Computed values

According to r2SCAN, Ti3MoSi4 (space group Cmc21) has a computed band gap of 0.0 eV.
According to r2SCAN+D3(BJ), the neutral V_Cu defect (11-fold site) in orthorhombic Cu2Te (space group Cmcm) (36-atom host supercell) has a density of states within about 0.4 eV of the Fermi level of 0.406 states/eV per atom.
At the PBEsol level, a neutral Sr vacancy in SrIn2N2 (space group P63/mmc) (40-atom cell) (remark: doubtful: the moment doesn't fit the electron count, so bands are partly filled on this k-mesh) shows a net spin moment of the cell of 1.123 μB and a largest spin moment on one atom of 0.077 μB.
At the MS-B86bl level, the neutral Ga_Si defect in tetragonal GaPtSi (space group P4/nmm) (24-atom supercell, referenced to the pure elements) (remark: doubtful: it includes the strain energy of another functional's geometry) shows a defect formation energy of -0.1 eV.